DFT-HSE06 gives a Si dangling bond (backed by three Si, a centre of the Pb family) near the interface of SiO2/Si(001) interface (0.9 Å into the Si from interface 1, total charge -1, reaction: Si-H + H in a bond of the channel → bare Si + H2) (remark: one path at one site in one model; the bonds that change differ from those named; this method missed its lab check) an energy of the transition state relative to the neutral dangling bond alone, H2 in the gas and an electron at the conduction edge of Si of 0.46 eV and an energy of the final state relative to the neutral dangling bond alone, H2 in the gas and an electron at the conduction edge of Si of -0.08 eV.